Simulation summary

[DFT-HSE06] monoclinic ZrO2 (P21/c), Cl on O's site next to Ta on Zr's site, charge -1, spin 1/2, on the O site with 3 Zr at a mean 2.09 Å, about C1 symmetry, nucleus: Zr with 6 O at 2.03 to 2.26 Å and 1 Cl at 2.60 Å, 3.64 Å from the atom with the most spin (remark: not checked against measurements; this charge is never the stable one; the sign means little, as η is near 1): ⁹¹Zr quadrupole coupling constant CQ = 35.9 MHz, ηQ = 0.93
[DFT-PBEsol] wurtzite ZnO with Na on 16.7% of the cation sites and Y on 16.7% of the cation sites, stress-free, one quasi-random Zn32Na8Y8O48 cell (remark: not checked against measurements): a-axis lattice constant = 3.394 Å, lattice parameter c = 5.171 Å
[PBEsol (partly with r²SCAN force constants) + T-matrix and Boltzmann transport] 4H-SiC, zinc interstitial (Zn_i), 4H phase, neutral defects at a density of 1×10^20 cm^-3, orientationally averaged (remark: the same calculation in r2SCAN missed its lab check; from a small supercell, whose images affect the defect strongly): loss of lattice thermal conductivity (LTC) at 300 K = 66 %, defect-induced thermal resistivity at 300 K = 4.5 m K/kW
[ωB97X-D3(BJ)] gaseous TaF4(NiPr2), name: (diisopropylamido)tetrafluorotantalum: energy of zero-point vibrations = 5.601 eV